At the r²SCAN level, Cd substituting for Au in Au2Bi [Fd-3m] (25% Cd) shows a mean density of states in a window of roughly ±0.4 eV centred on E_F of 0.321 states/eV per atom.
At the PBEsol level, the (100) surface of Y3Au2 [P4/mbm] (12.1 Å film) shows an average distance from each atom to its closest neighbor of 2.911 angstrom, a slab thickness between the outermost nuclei of 9.975 angstrom and a minimum interatomic distance of 2.861 angstrom.